With DFT-r2SCAN, we obtain for BaNi5Si3 [Cmcm] a 5d-projected local density of states at the Fermi level per eV per barium atom of 0.36, a 3d-projected local density of states at the Fermi level per eV per nickel atom of 0.47 and a 3p-projected local density of states at the Fermi level per eV per silicon atom of 0.34. With DFT-r2SCAN, we obtain for Fe15Ge [Cmmm] a 3d-projected local density of states at the Fermi level per eV per iron atom of 0.45, a 4s-projected local density of states at the Fermi level per eV per germanium atom of 0.044 and a 4p-projected local density of states at the Fermi level per eV per germanium atom of 0.22. With DFT-r2SCAN, we obtain for MoPd4Pt4 [I4/mmm] a 4d-projected local density of states at the Fermi level per eV per molybdenum atom of 0.93, a 4d-projected local density of states at the Fermi level per eV per palladium atom of 0.54 and a 5d-projected local density of states at the Fermi level per eV per platinum atom of 0.77. With DFT-r2SCAN, we obtain for Ti5NbZn6 [Immm] a 3d-projected local density of states at the Fermi level per eV per titanium atom of 0.87, a 4d-projected local density of states at the Fermi level per eV per niobium atom of 0.86 and a 3d-projected local density of states at the Fermi level per eV per zinc atom of 0.016. With DFT-r2SCAN, we obtain for CaPd3S4 [Pm-3n] a 3d-projected local density of states at the Fermi level per eV per calcium atom of 0.010, a 4d-projected local density of states at the Fermi level per eV per palladium atom of 0.035 and a 3p-projected local density of states at the Fermi level per eV per sulfur atom of 0.044. With DFT-r2SCAN, we obtain for TaPt3Cu [C2/c] a 5d-projected local density of states at the Fermi level per eV per tantalum atom of 0.66, a 5d-projected local density of states at the Fermi level per eV per platinum atom of 0.33 and a 3d-projected local density of states at the Fermi level per eV per copper atom of 0.14. With DFT-r2SCAN, we obtain for Sc5Co2Ge [I4/mcm] a 3d-projected local density of states at the Fermi level per eV per scandium atom of 0.79, a 3d-projected local density of states at the Fermi level per eV per cobalt atom of 0.52, a 4s-projected local density of states at the Fermi level per eV per germanium atom of 0.014 and a 4p-projected local density of states at the Fermi level per eV per germanium atom of 0.15. Calculations on NiRuRh6 [P4/mmm] with DFT-r2SCAN yield a 3d-projected local density of states at the Fermi level per eV per nickel atom of 1.21, a 4d-projected local density of states at the Fermi level per eV per ruthenium atom of 0.98 and a 4d-projected local density of states at the Fermi level per eV per rhodium atom of 0.95. Calculations on Sc2Rh3Si [R-3m] with DFT-r2SCAN yield a 3d-projected local density of states at the Fermi level per eV per scandium atom of 0.54, a 4d-projected local density of states at the Fermi level per eV per rhodium atom of 0.44 and a 3p-projected local density of states at the Fermi level per eV per silicon atom of 0.46. Calculations on Sr2Au3Sn4Ge [P-4m2] with DFT-r2SCAN yield a 4d-projected local density of states at the Fermi level per eV per strontium atom of 0.25, a 5d-projected local density of states at the Fermi level per eV per gold atom of 0.091, a 5s-projected local density of states at the Fermi level per eV per tin atom of 0.053, a 5p-projected local density of states at the Fermi level per eV per tin atom of 0.40, a 4s-projected local density of states at the Fermi level per eV per germanium atom of 0.033 and a 4p-projected local density of states at the Fermi level per eV per germanium atom of 0.21. With DFT-r2SCAN, we obtain for Ta4W2Al3C3 [C2/c] a 5d-projected local density of states at the Fermi level per eV per tantalum atom of 0.44, a 5d-projected local density of states at the Fermi level per eV per tungsten atom of 0.61, a 3p-projected local density of states at the Fermi level per eV per aluminum atom of 0.079 and a 2p-projected local density of states at the Fermi level per eV per carbon atom of 0.067. Calculations on Ti3RhPtIn3 [P-6] with DFT-r2SCAN yield a 3d-projected local density of states at the Fermi level per eV per titanium atom of 0.81, a 4d-projected local density of states at the Fermi level per eV per rhodium atom of 0.28, a 5d-projected local density of states at the Fermi level per eV per platinum atom of 0.28, a 5s-projected local density of states at the Fermi level per eV per indium atom of 0.025 and a 5p-projected local density of states at the Fermi level per eV per indium atom of 0.14. With DFT-r2SCAN, we obtain for Sr3CaAu6Sn4 [R-3m] a 4d-projected local density of states at the Fermi level per eV per strontium atom of 0.31, a 3d-projected local density of states at the Fermi level per eV per calcium atom of 0.41, a 5d-projected local density of states at the Fermi level per eV per gold atom of 0.095, a 5s-projected local density of states at the Fermi level per eV per tin atom of 0.025 and a 5p-projected local density of states at the Fermi level per eV per tin atom of 0.57. Calculations on NiPt6Al2 [Fmmm] with DFT-r2SCAN yield a 3d-projected local density of states at the Fermi level per eV per nickel atom of 1.23, a 5d-projected local density of states at the Fermi level per eV per platinum atom of 0.46 and a 3p-projected local density of states at the Fermi level per eV per aluminum atom of 0.13. With DFT-r2SCAN, we obtain for Ca2RhGa12 [P4/mmm] a 3d-projected local density of states at the Fermi level per eV per calcium atom of 0.32, a 4d-projected local density of states at the Fermi level per eV per rhodium atom of 0.29, a 4s-projected local density of states at the Fermi level per eV per gallium atom of 0.039 and a 4p-projected local density of states at the Fermi level per eV per gallium atom of 0.24. Calculations on Sr2Ir2Al3 [C2/m] with DFT-r2SCAN yield a 4d-projected local density of states at the Fermi level per eV per strontium atom of 0.44, a 5d-projected local density of states at the Fermi level per eV per iridium atom of 0.43 and a 3p-projected local density of states at the Fermi level per eV per aluminum atom of 0.46.